Compound	Space group	Case	Method	Surface energy σ [J m-2]
rhombohedral Ga2Al3P4As	R3m, #160	(11-20) surface plane, 3.9 Å thick film	PET-OMAD-S (machine-learned potential)	0.8
GaAl2As3	P3m1	(11-20) surface, 10.1 Å film	PET-OMAD-S+D3(BJ) (machine-learned potential)	1.0